DFT-PBE gives antimony at the niobium position (SbNb) (site 2 of 2) in TaNb3C4 (P-6m2) (1/12 substitution) a density of states within about 0.4 eV of the Fermi level of 0.343 states/eV per atom.

DFT-r2SCAN gives a neutral Ag vacancy (site 3 of 4) in Ag6AlSn (Pmm2) (32-atom cell) a density of states within about 0.4 eV of the Fermi level of 0.295 states/eV per atom.

DFT-r2SCAN gives a neutral zirconium-on-vanadium antisite defect (Zr(V)) in C15 ZrV2 (Fd-3m) (24-atom simulation cell) a density of states within about 0.4 eV of the Fermi level of 1.714 states/eV per atom.

DFT-PBEsol predicts that antimony at the tellurium position (SbTe) in Ti3Se4Te2 (P-3m1) (1/8 substitution) has a density of states within about 0.4 eV of the Fermi level of 0.432 states/eV per atom.

DFT-PBE predicts that a neutral vacancy on the niobium sublattice (VNb) in TiNbCo4 (F-43m) (24-atom simulation cell) has a density of states within about 0.4 eV of the Fermi level of 1.445 states/eV per atom, a spin polarisation near the Fermi level of -23.29 % and a largest spin moment on one atom of 0.813 μB.

DFT (LDA) gives L12 Ag3Au a density of states within about 0.4 eV of the Fermi level of 0.284 states/eV per atom.

DFT-r2SCAN predicts that gallium at the aluminum position (GaAl) in B2 NiAl (12.5% Ga substitution) has a density of states within about 0.4 eV of the Fermi level of 0.435 states/eV per atom.

DFT-PBEsol predicts that NbWO4 (P21/c) has a density of states within about 0.4 eV of the Fermi level of 0.932 states/eV per atom.

DFT-PBE predicts that AgAl (P-6m2) (ε_biaxial = -0.8%, strain plane (0001)) has a density of states within about 0.4 eV of the Fermi level of 0.271 states/eV per atom.

DFT-PBE predicts that Zr3Pd4Si2 (P-62m) has a density of states within about 0.4 eV of the Fermi level of 0.570 states/eV per atom.

optB88-vdW gives bismuth at the sulfur position (BiS) (next to 1 Nb and 2 W) in a sheet of NbW2S6 (1/30 substitution) a density of states within about 0.4 eV of the Fermi level of 0.322 states/eV per atom.

DFT-PBE predicts that IrPdSi2 (Pmm2) has a density of states within about 0.4 eV of the Fermi level of 0.308 states/eV per atom.

DFT-PBE gives tetragonal BaNi2As2 (I4/mmm) a density of states within about 0.4 eV of the Fermi level of 0.752 states/eV per atom.

DFT-r2SCAN predicts that a neutral magnesium self-interstitial (Mg(i)) in MgAl2 (P-3m1) (24-atom simulation cell) has a density of states within about 0.4 eV of the Fermi level of 0.374 states/eV per atom.

DFT-PBEsol gives SnGe (Iba2) a density of states within about 0.4 eV of the Fermi level of 0.260 states/eV per atom and an energy of mixing from Sn and Ge in the Ia-3 structure of 20.71 meV/atom.

LAK predicts that HfZrTa2Te8 (P2/m) has a density of states within about 0.4 eV of the Fermi level of 0.422 states/eV per atom.

DFT-r2SCAN predicts that Sb substituting for Nb in NbO (Pm-3m) (1 in 12) has a density of states within about 0.4 eV of the Fermi level of 0.334 states/eV per atom.

DFT-PBE predicts that TaNbN2 (Amm2) (ε_biaxial = +3%, strain plane (11-20)) has a density of states within about 0.4 eV of the Fermi level of 0.190 states/eV per atom.

RPBE gives Hf substituting for Zr (site 2 of 3) in Zr3WMo2N6 (R3) (16.7% Hf) a density of states within about 0.4 eV of the Fermi level of 0.260 states/eV per atom.

optB88-vdW predicts that TaHfC2 (P-6m2) has a density of states within about 0.4 eV of the Fermi level of 0.287 states/eV per atom.

DFT-PBEsol predicts that PdSe2 (Pa-3) has a density of states within about 0.4 eV of the Fermi level of 0.555 states/eV per atom.

optB88-vdW predicts that 1T-TaS2 (P-3m1) has a density of states within about 0.4 eV of the Fermi level of 0.485 states/eV per atom.

DFT-PBEsol gives cubic ZrN a density of states within about 0.4 eV of the Fermi level of 0.323 states/eV per atom.

rev-vdW-DF2 predicts that tin at the zirconium position (SnZr) (site 1 of 2) in HfZr3Nb2N6 (P-6m2) (8.33% Sn substitution) has a density of states within about 0.4 eV of the Fermi level of 0.330 states/eV per atom.